Computed values

## vacant O site in low-density amorphous InGaZnO4 (mass density 5.24 g/cm³), 168-atom sample no. 3
HSE06 (relaxed in HSE06) results
remark: a learned potential made the glass; not checked against measurements; corrected for the glass's own relaxation
E_m (long-range, from the deepest site), q = +2: 1.79 eV